First-principles data

Q: What does optB86b-vdW give for Hf3Ni2Ge3 [Cmcm, No. 63] (remark: doubtful: it includes the strain energy of another functional's geometry)?
A: The formation enthalpy is -0.72 eV atom⁻¹.

Task: estimate the mBEEF result for In5SbTe9 [P31m, No. 157] (remark: doubtful: it includes the strain energy of another functional's geometry).
Answer: formation enthalpy -0.26 eV atom⁻¹

Task: estimate the r2SCAN result for Hf4ZrC2N3 [I4mm, No. 107].
Answer: formation enthalpy -1.61 eV atom⁻¹

Q: What does r2SCAN give for PtAu8Ag6 [R-3]?
A: The formation enthalpy is -0.01 eV atom⁻¹.